Simulation summary

According to r2SCAN+U, monoclinic TlCrAsO$_6$ in C2 has a ΔE$_f$ of -1.5 eV atom⁻¹.
At the r²SCAN level, monoclinic NaTa$_3$O$_8$ in P2$_1$/c shows a ΔE$_f$ of -3.0 eV atom⁻¹.
At the r2SCAN+rVV10 level, orthorhombic MgB$_4$ in Pnma shows a ΔE$_f$ of -0.2 eV atom⁻¹. When MgB4 (Pnma) is measured, the formation enthalpy is -25.1 kcal/mol, or -0.218 eV/atom (298 K, high-temperature equilibrium).
According to r2SCAN+rVV10, orthorhombic Pt$_2$Ge$_3$ in Pnma has a ΔE$_f$ of -0.4 eV atom⁻¹.
According to r²SCAN, orthorhombic NaCuZrS$_3$ in Cmcm has a ΔE$_f$ of -1.4 eV atom⁻¹.
At the r2SCAN+rVV10 level, monoclinic Ba$_2$GeTe$_2$S$_2$ in P2$_1$/m shows a ΔE$_f$ of -1.5 eV atom⁻¹.
At the r²SCAN level, orthorhombic Cr$_3$B$_4$ in Immm (no spin) shows a ΔE$_f$ of -0.4 eV atom⁻¹. When Cr3B4 (orthorhombic, Immm) is measured, the formation enthalpy is -281.2 kJ/mol, or -0.4163 eV/atom (298 K).
According to r²SCAN, Sc3Bi2Te in I4/mmm has a ΔE$_f$ of -1.0 eV atom⁻¹.
According to r²SCAN, hexagonal NbCrSi in P-62m has a ΔE$_f$ of -0.5 eV atom⁻¹.
According to r2SCAN+rVV10, weberite-type Y$_3$TaO$_7$ in C222$_1$ has a ΔE$_f$ of -3.8 eV atom⁻¹.
At the r²SCAN level, monoclinic Na$_2$Bi$_4$O$_7$ in C2/c shows a ΔE$_f$ of -1.4 eV atom⁻¹.
At the r2SCAN+U level, trigonal Li$_2$CoO$_2$ in P-3m1 shows a ΔE$_f$ of -1.7 eV atom⁻¹.
At the HSE level, triclinic In$_5$SnSb$_3$Te in P1 shows a ΔE$_f$ of -0.2 eV atom⁻¹.
At the r²SCAN level, cubic Fe$_{13}$Ge$_3$ in Pm-3m shows a ΔE$_f$ of 0.0 eV atom⁻¹.
According to r²SCAN, tetragonal Y$_2$Ge$_2$O$_7$ has a ΔE$_f$ of -2.8 eV atom⁻¹.
According to r²SCAN, NaC10NF14 in P-1 has a ΔE$_f$ of -1.2 eV atom⁻¹.
At the vdW-DF3-opt2 level, hexagonal CuAgSn in P6$_3$/mmc shows a ΔE$_f$ of 0.1 eV atom⁻¹.
At the HSE level, tetragonal KSrAg$_2$Te$_4$ in I4mm shows a ΔE$_f$ of -0.8 eV atom⁻¹.
According to vdW-DF-cx, orthorhombic Ti$_3$IrO in Cmcm has a ΔE$_f$ of -1.5 eV atom⁻¹.
According to r²SCAN, CuGa3As2Se2 in P-4m2 has a ΔE$_f$ of -0.5 eV atom⁻¹.
At the r²SCAN level, tetragonal Sc$_4$Co$_3$Ru in P4/mmm shows a ΔE$_f$ of -0.4 eV atom⁻¹.
At the r2SCAN+rVV10 level, rhombohedral Ba$_2$PtZn in R3m shows a ΔE$_f$ of -0.6 eV atom⁻¹.
According to r²SCAN, CdGa4Sb4S in I-4 has a ΔE$_f$ of -0.2 eV atom⁻¹.
According to PBE0, CaY2O4 in Fd-3m has a ΔE$_f$ of -3.5 eV atom⁻¹.
At the r2SCAN+rVV10 level, HgCd3Te4 in I-42m shows a ΔE$_f$ of -0.4 eV atom⁻¹.
At the r²SCAN level, orthorhombic CaAuIn in Pnma shows a ΔE$_f$ of -0.8 eV atom⁻¹.
At the HSE06+D3 level, wurtzite InAs shows a ΔE$_f$ of -0.3 eV atom⁻¹. When InAs (zincblende, F-43m) is measured, the formation enthalpy is -57.7 kJ/mol (300 K).
According to r²SCAN, orthorhombic ordered W$_{0.5}$Mo$_{0.5}$ in Cmmm has a ΔE$_f$ of 0.0 eV atom⁻¹.
At the r²SCAN level, monoclinic Ho$_4$CdS$_7$ in Cm shows a ΔE$_f$ of -2.1 eV atom⁻¹.
At the r2SCAN+rVV10 level, monoclinic Na$_2$Y$_2$B$_2$TeO$_{10}$ in P2$_1$/c shows a ΔE$_f$ of -2.7 eV atom⁻¹.
According to r²SCAN, cubic CdO$_2$ in Pa-3 has a ΔE$_f$ of -0.7 eV atom⁻¹.
At the r2SCAN+rVV10 level, B3 AlSb shows a ΔE$_f$ of -0.2 eV atom⁻¹. When it is measured, the formation enthalpy is -12.44 kcal/mol, or -0.2697 eV/atom (sphalerite, 298 K, extrapolated from 800 K with constant ΔCp, solid-electrolyte emf).